Calculated properties

Calculations on InSiS$_{3}$ (0001) (space group P$\bar{3}$1m, #162) with band alignment in G0W0 (on r²SCAN's bands) yield a G₀W₀ ionisation potential (IP) of 7.21 eV and an EA (G0W0, most stable surface) of 4.92 eV.
With r2SCAN meta-GGA, we obtain for delta-AuSn a bulk modulus B$_{0}$ of 86 GPa.
With r2SCAN meta-GGA, we obtain for MgPtTeO6 (space group P-31c) a ΔE$_{f}$ of -1.40 eV per atom.
Calculations on Cs$_{6}$Li$_{5}$AlAs$_{2}$Te$_{2}$S$_{2}$ (space group Pccm, #49) with G0W0@r²SCAN yield a bandgap calculated with G0W0 of 2.94 eV.
With HSE06 hybrid DFT, we obtain for YZnAsO (space group R$\bar{3}$m, #166) a ΔE$_{f}$ of -1.95 eV per atom.
Calculations on the (101) surface of LiPd2ScTe2 (space group I-42d) with RPBE yield a RPBE adsorption energy of H of -0.04 eV.
With HSE06 hybrid DFT, we obtain for manganese oxide (Mn$_{7}$O$_{8}$) (space group Fm$\bar{3}$m, #225) a ΔE$_{f}$ of -1.88 eV per atom.
With rev-vdW-DF2, we obtain for the (20-21) surface of BiTe2 (space group P-3m1) a surface energy σ of 0.35 J m⁻².